First-principles data

Task: estimate the PBE+D3(BJ) result for an atomically thin sheet of Bi₅SbSeTe₈ in Cm (2L).
Answer: E_vac − E_CBM 4.46 eV

Q: What does SevenNet-l3i5 (machine-learned potential) give for IrRu₃Rh₆Ni₂Al₁₂ in Fmm2?
A: The arithmetic mean of the Voigt and Reuss shear moduli is 61.83 GPa, the Young's modulus E in the Hill approximation is 168.3 GPa, the largest normal-mode wavenumber at the simulation cell's Brillouin-zone center is 348.3 cm⁻¹, the energy relative to the composition-weighted average of Ru₂Rh₃NiAl₆ and Ir₂Rh₃NiAl₆ in their Pmmm forms is -4.231 meV per atom, the ν (Hill average) is 0.361 and the speed of sound (longitudinal, polycrystalline) is 5.934 km s⁻¹.

Task: estimate the r²SCAN result for the (001) surface of cubic tin monotelluride (film thickness 15.7 Å).
Answer: E_vac − E_CBM 3.76 eV
As measured, SnTe (cubic, Fm-3m) has an electron affinity of 4.5 eV (298 K).

Task: estimate the GGA-PBE result for the (110) surface of MgSnS2 in P4/mmm (8.4 Å film).
Answer: surface energy per unit area 0.19 J/m2

Q: What does GGA-PBE give for the (010) surface of Rh2O3(II)-type indium sesquioxide (film thickness 11.2 Å)?
A: The VBM depth below vacuum is 6.36 eV.
Experimentally, In2O3 (Ia-3) has an ionisation energy of 8.15 eV.

Q: What does MACE-MPA-0 (machine-learned potential) give for InAl₂GaO₆ in R3?
A: The volume is 10.1 A^3/atom.

Task: estimate the DFT-LDA result for silicon dioxide in P1.
Answer: theoretical widest DOS gap near the Fermi level E_F 6.728 eV and theoretical HOMO-LUMO energy gap ΔE_HL 6.728 eV
As measured, SiO2 (quartz, P3121) has a band gap of 9.0 eV (approximate).

Task: estimate the DFT-LDA result for Sb₂O₂BrI in P4mm.
Answer: volume 20.4 A^3/atom

Q: What does GGA-PBEsol give for the (112̄0) surface of TaInSe₂ in P6̄m2 (film thickness 10.2 Å)?
A: The workfunction is 4.24 eV.

Task: estimate the GGA-PBE result for Ta₂Nb₂CN₃ in P3m1.
Answer: unit cell dimension a 2.980 Å, unit-cell parameter c 11.53 Å, ρ 11.27 g/cm³, nearest-neighbor distance averaged over all atoms 2.228 Å and minimum nearest-neighbour distance 2.217 Å

Q: What does GGA-PBE give for a neutral Zr vacancy (site 3 of 4) in ZrSnC2 in P3m1 (48-atom cell) (remark: doubtful)?
A: The total spin moment per cell is 0.187 Bohr magnetons and the max. atomic spin moment m_s is 0.033 Bohr magnetons.

Task: estimate the GGA-PBEsol result for O substituting for N (next to 3 Si) in Ge3Si3N8 in P-6 (1 in 16).
Answer: unit cell dimension a 7.895 Å, unit-cell parameter c 2.997 Å, mean dopant–neighbour distance over the 3 closest atoms 1.809 Å and lattice volume change on a per-atom basis 1.697 %

Task: estimate the r2SCAN+rVV10 result for the (112̄0) surface of WSiC₂ in P3m1 (film thickness 4.6 Å).
Answer: VBM depth below vacuum 4.92 eV

Q: What does GGA-PBEsol give for the (100) surface of BiTaTe₄ in Pmn2₁ (film thickness 3.9 Å)?
A: The surface energy per unit area is 0.22 J/m2.

Q: What does GGA-PBE give for the (100) surface of NiFe in C2/m (film thickness 4.1 Å)?
A: The surface energy per unit area is 1.98 J/m2.

Q: What does HSE06@PBE give for LuTaO4 in P2/c?
A: The theoretical widest DOS gap near the Fermi level E_F is 6.319 eV and the theoretical HOMO-LUMO energy gap ΔE_HL is 6.319 eV.

Q: What does PBE+D3(BJ) give for an atomically thin sheet of InGaSe₃ in R3m (2L)?
A: The theoretical E_g is 0.00 eV.

Task: estimate the DFT-LDA result for K₂Sn₂CTe in P3m1.
Answer: near-Fermi-level density of states (DOS, window half-width ≈ 0.2 eV) 0.754 states/eV per atom

Task: estimate the revPBE result for the (001) surface of cobalt in Fm3̄m (film thickness 15.6 Å).
Answer: net magnetic moment μ 1.68 Bohr magnetons per atom

Q: What does GGA-PBEsol give for a neutral O interstitial in half-Heusler ScNiSb in F-43m (24-atom cell)?
A: The theoretical HOMO-LUMO energy gap ΔE_HL is 0.192 eV.

Task: estimate the GGA-PBE result for the (001) surface of CoNiSi2 in P21 (8.8 Å film).
Answer: workfunction 4.68 eV

Q: What does r²SCAN give for ordered Si₀.₅Ge₀.₂₅Sn₀.₂₅ in P3m1?
A: The near-Fermi-level density of states (DOS, window half-width ≈ 0.2 eV) is 0.051 states/eV per atom.

Task: estimate the GGA-PBE result for neutral v_O (site 2 of 4) in LaScSi₂O₇ in C2 (33-atom supercell, referenced to the pure elements).
Answer: E_f 5.74 eV

Q: What does MACE-MPA-0 (machine-learned potential) give for Zn_Au in PdAu in R3̄m (1 of 16 replaced)?
A: The substitutional energy is -1.03 eV.